With r2SCAN+rVV10 with its own Born charges and ε∞, we obtain for tin-alloyed rutile TiO2 containing 1 Sn in place of Ti per 8 formula units ((001) film at -2% biaxial strain, space group Immm, the ideal rutile cell's axes a ≤ b, single domain at 0 K and fixed strain) (remark: this method missed its lab check; functionals disagree over twofold along one direction; functionals give different space groups; undoped rutile TiO2 comes out much too soft) a static dielectric constant along a of 445, a static κ along the b axis of 445 and a static dielectric constant along c of 208.

Calculations on rocksalt SrO (stress-free, space group Fm-3m, pseudocubic axes a ≤ b ≤ c, single domain at 0 K and fixed strain) with r2SCAN+rVV10 with PBEsol's Born charges and ε∞ yield a static dielectric constant along a of 17.0, a static κ along the b axis of 17.0 and a static dielectric constant along c of 17.0.